Calculated properties

rhombohedral KBa2O6Br in No. 148, keeping the KBa2O6I lattice by r²SCAN50 -> strong-absorption onset (α = 10 μm⁻¹) 7.928 eV, spectral reflectance at 589 nm 6.508 %, index of refraction at 589 nm 1.685, extinction coefficient k at 589 nm 0.000, index of refraction at 193 nm 1.821, extinction coefficient k at 193 nm 0.000
trigonal BaPb2Te3 in No. 164, +1% equibiaxial strain in (0001), other strain components zero by HSE06 -> strong-absorption onset (α = 10 μm⁻¹) 2.382 eV, spectral reflectance at 589 nm 37.65 %, index of refraction at 589 nm 4.174, extinction coefficient k at 589 nm 0.088, index of refraction at 193 nm 0.915, extinction coefficient k at 193 nm 1.337
rhombohedral CS14 in No. 166 by HSE06+D3 -> strong-absorption onset (α = 10 μm⁻¹) 3.869 eV, spectral reflectance at 589 nm 12.93 %, index of refraction at 589 nm 2.123, extinction coefficient k at 589 nm 0.000, index of refraction at 193 nm 1.417, extinction coefficient k at 193 nm 0.896
SrCa2Te3 in P-3m1 by SCAN -> strong-absorption onset (α = 10 μm⁻¹) 3.059 eV, spectral reflectance at 589 nm 20.86 %, index of refraction at 589 nm 2.681, extinction coefficient k at 589 nm 0.000, index of refraction at 193 nm 1.864, extinction coefficient k at 193 nm 1.873
tetragonal SrCuSeF in No. 129, +0.75% (001) biaxial strain by PBEsol -> strong-absorption onset (α = 10 μm⁻¹) 2.465 eV, spectral reflectance at 589 nm 24.87 %, index of refraction at 589 nm 2.960, extinction coefficient k at 589 nm 0.282, index of refraction at 193 nm 2.240, extinction coefficient k at 193 nm 2.159
CaSn2S3 in P-3m1 by LDA -> strong-absorption onset (α = 10 μm⁻¹) 1.831 eV, spectral reflectance at 589 nm 41.88 %, index of refraction at 589 nm 4.520, extinction coefficient k at 589 nm 0.797, index of refraction at 193 nm 1.050, extinction coefficient k at 193 nm 1.852
hexagonal SrGa2P2 in No. 194, keeping the SrAl2P2 lattice by HSE06 -> strong-absorption onset (α = 10 μm⁻¹) 2.507 eV, spectral reflectance at 589 nm 33.38 %, index of refraction at 589 nm 3.728, extinction coefficient k at 589 nm 0.176, index of refraction at 193 nm 1.537, extinction coefficient k at 193 nm 2.621
tetragonal Rb3CrO4 in No. 121 by r²SCAN -> strong-absorption onset (α = 10 μm⁻¹) 2.970 eV, spectral reflectance at 589 nm 9.695 %, index of refraction at 589 nm 1.892, extinction coefficient k at 589 nm 0.131, index of refraction at 193 nm 2.009, extinction coefficient k at 193 nm 1.064
In2PbZrO6 in R3 by mTASK -> strong-absorption onset (α = 10 μm⁻¹) 4.352 eV, spectral reflectance at 589 nm 12.05 %, index of refraction at 589 nm 2.063, extinction coefficient k at 589 nm 0.000, index of refraction at 193 nm 2.432, extinction coefficient k at 193 nm 0.996
RbMgBiCl6 in P312, at 3 GPa by PBEsol -> strong-absorption onset (α = 10 μm⁻¹) 4.020 eV, spectral reflectance at 589 nm 12.49 %, index of refraction at 589 nm 2.093, extinction coefficient k at 589 nm 0.000, index of refraction at 193 nm 1.418, extinction coefficient k at 193 nm 0.744
monoclinic YScC3N6 in No. 8 by mBJ -> strong-absorption onset (α = 10 μm⁻¹) 3.913 eV, spectral reflectance at 589 nm 14.60 %, index of refraction at 589 nm 2.237, extinction coefficient k at 589 nm 0.000, index of refraction at 193 nm 1.830, extinction coefficient k at 193 nm 1.054
LiICl2 in P63/mmc, at 1 GPa by PBEsol -> strong-absorption onset (α = 10 μm⁻¹) 3.170 eV, spectral reflectance at 589 nm 17.57 %, index of refraction at 589 nm 2.440, extinction coefficient k at 589 nm 0.082, index of refraction at 193 nm 1.655, extinction coefficient k at 193 nm 0.230
trigonal InPbGaF6 in No. 149 by SCAN+rVV10 -> strong-absorption onset (α = 10 μm⁻¹) 3.727 eV, spectral reflectance at 589 nm 8.078 %, index of refraction at 589 nm 1.794, extinction coefficient k at 589 nm 0.000, index of refraction at 193 nm 1.484, extinction coefficient k at 193 nm 0.565
orthorhombic BiTaO4 in No. 52 by HSE06 -> strong-absorption onset (α = 10 μm⁻¹) 5.064 eV, spectral reflectance at 589 nm 16.69 %, index of refraction at 589 nm 2.381, extinction coefficient k at 589 nm 0.000, index of refraction at 193 nm 2.913, extinction coefficient k at 193 nm 2.009
monoclinic FeO4 in No. 15, at 1.5 GPa by rev-vdW-DF2 -> strong-absorption onset (α = 10 μm⁻¹) 1.089 eV, spectral reflectance at 589 nm 33.78 %, index of refraction at 589 nm 2.112, extinction coefficient k at 589 nm 1.753, index of refraction at 193 nm 0.226, extinction coefficient k at 193 nm 1.801
rhombohedral CSe2 in No. 167, at 1 GPa by r²SCAN+D3(BJ) -> strong-absorption onset (α = 10 μm⁻¹) 2.461 eV, spectral reflectance at 589 nm 27.92 %, index of refraction at 589 nm 3.241, extinction coefficient k at 589 nm 0.019, index of refraction at 193 nm 1.370, extinction coefficient k at 193 nm 0.502
4H-ZnS in P63mc by PBEsol -> strong-absorption onset (α = 10 μm⁻¹) 3.632 eV, spectral reflectance at 589 nm 22.33 %, index of refraction at 589 nm 2.792, extinction coefficient k at 589 nm 0.013, index of refraction at 193 nm 2.316, extinction coefficient k at 193 nm 2.182 [experimental value: ZnS (cubic, F-43m): refractive index 2.4 (at 632 nm, 298 K)]
tetragonal InTe in I4/mcm, +2.4% uniaxial strain along [001] by BEEF-vdW -> strong-absorption onset (α = 10 μm⁻¹) 1.585 eV, spectral reflectance at 589 nm 47.38 %, index of refraction at 589 nm 4.755, extinction coefficient k at 589 nm 1.740, index of refraction at 193 nm 0.837, extinction coefficient k at 193 nm 1.924
BiSc3O6 in R-3 by HSE06 -> strong-absorption onset (α = 10 μm⁻¹) 5.029 eV, spectral reflectance at 589 nm 12.37 %, index of refraction at 589 nm 2.085, extinction coefficient k at 589 nm 0.000, index of refraction at 193 nm 2.656, extinction coefficient k at 193 nm 0.725
cubic Bi2Sn2O7, -2% strain applied along the [110] axis by M08-SO -> strong-absorption onset (α = 10 μm⁻¹) 7.103 eV, spectral reflectance at 589 nm 11.31 %, index of refraction at 589 nm 2.014, extinction coefficient k at 589 nm 0.000, index of refraction at 193 nm 2.505, extinction coefficient k at 193 nm 0.000
SiBr4 in C2/c by HSE06+D3 -> strong-absorption onset (α = 10 μm⁻¹) 6.033 eV, spectral reflectance at 589 nm 6.922 %, index of refraction at 589 nm 1.714, extinction coefficient k at 589 nm 0.000, index of refraction at 193 nm 2.215, extinction coefficient k at 193 nm 0.225
In3GaAl2Sb5P in Cm, on the lattice of In3GaAl2As5P by HSE06 -> strong-absorption onset (α = 10 μm⁻¹) 2.771 eV, spectral reflectance at 589 nm 33.45 %, index of refraction at 589 nm 3.741, extinction coefficient k at 589 nm 0.080, index of refraction at 193 nm 1.307, extinction coefficient k at 193 nm 2.927
orthorhombic SrCrO4 in No. 62, keeping the BaCrO4 lattice by HSE06 -> strong-absorption onset (α = 10 μm⁻¹) 4.078 eV, spectral reflectance at 589 nm 12.38 %, index of refraction at 589 nm 2.086, extinction coefficient k at 589 nm 0.000, index of refraction at 193 nm 2.082, extinction coefficient k at 193 nm 1.084 [experimental value: unstrained SrCrO4 (P21/c): refractive index 2.01]
orthorhombic MgZnGa2Al2O8 in No. 44, -1% (001) biaxial strain by r²SCAN -> strong-absorption onset (α = 10 μm⁻¹) 5.422 eV, spectral reflectance at 589 nm 8.442 %, index of refraction at 589 nm 1.819, extinction coefficient k at 589 nm 0.000, index of refraction at 193 nm 2.039, extinction coefficient k at 193 nm 0.264